Computed values

Mg substituting for Al at the (101)[010] symmetric tilt grain boundary in θ-CuAl2, substituting for Al 2.4 Å from the boundary plane, one solute atom per 0.92 nm²; DFT-r2SCAN (remark: not checked against measurements; a lower structure of the clean boundary exists); E<sub>seg</sub> relative to a substitutional site in bulk CuAl<sub>2</sub> (negative if bound): -0.06 eV